First-principles data

- Cd<sub>2</sub>SnGeAs<sub>4</sub> (space group C2): optB86b-vdW (remark: doubtful: it includes the strain energy of another functional's geometry) energy of mixing ΔE<sub>mix</sub> (reference states: CdSnAs<sub>2</sub> and CdGeAs<sub>2</sub>, both in space group I-42d) 2.624 meV atom⁻¹
- Cd<sub>4</sub>SnGe<sub>3</sub>As<sub>8</sub> (space group C2): DFT-PBEsol energy of mixing ΔE<sub>mix</sub> (reference states: CdSnAs<sub>2</sub> and CdGeAs<sub>2</sub>, both in space group I-42d) 4.472 meV atom⁻¹